Calculated properties

Calculations on the Co_{Y}[0] defect (next to 8 Ni) in Y₃CoNi₂ [P4/mmm] (24-atom cell) with BEEF-vdW (remark: doubtful) yield a spin polarization near the Fermi level of -11.40 %, a net spin magnetization integrated over the cell of 3.131 μ_B and a largest local spin magnetic moment μ_spin of 1.318 μ_B.
Calculations on Mn substituting for Cu in Ti3Cu2O [P4132] (1 in 8) with DFT-HSE06 yield a spin polarization near the Fermi level of -8.27 %, a net spin magnetization integrated over the cell of 1.532 μ_B and a largest local spin magnetic moment μ_spin of 3.970 μ_B.